## BiLaO6PbSn [R3]
vdW-DF results
E_f: -1.91 eV/atom